When hydrogen interstitial (H_i) in amorphous In-Zn oxide with In:Zn = 2:1 (sample #6, 168 atoms) is calculated with r2SCAN (remark: a learned potential made the glass; not checked against measurements), the mean energy over all O sites, relative to the most stable form found (charge +1) is 0.64 eV.
We ran r2SCAN on interstitial H in amorphous In-Hf-Zn oxide (In:Hf:Zn = 3:1:2) (145-atom sample no. 5) (remark: a learned potential made the glass; not checked against measurements) and found that its mean energy over all O sites, relative to the most stable form found (charge +1) is 0.82 eV and its standard deviation of the energy over all O sites (charge +1) is 0.32 eV.
We ran r2SCAN on amorphous indium tin zinc oxide (In:Sn:Zn = 3:1:2 in atomic ratio) with interstitial hydrogen (sample #6, 145 atoms) (remark: a learned potential made the glass; not checked against measurements) and found that its mean energy over all O sites, relative to the most stable form found (charge +1) is 0.69 eV and its standard deviation of the energy over all O sites (charge +1) is 0.32 eV.
When amorphous indium aluminum zinc oxide (In:Al:Zn = 3:1:2 in atomic ratio) with interstitial hydrogen (sample #5, 154 atoms) is calculated with r2SCAN (remark: a learned potential made the glass; not checked against measurements), the mean energy over all O sites, relative to the most stable form found (charge +1) is 0.89 eV and the standard deviation of the energy over all O sites (charge +1) is 0.39 eV.